Calculated properties

AgCl₂ (I4₁/amd), (110) surface
functional: r2SCAN+rVV10
remark: perhaps lowered by a distortion
surface energy γ: 0.32 J/m2

Na₂PdTeSe (Imm2), (013) surface
functional: r2SCAN+rVV10
surface energy γ: 0.44 J/m2